{"formula": "BaCu2Sb2Se6", "sg": "#2", "case": "(0 1 0) facet, 6.8 Å film", "xc": "PBEsol", "ionization potential (IP) [eV]": 5.32}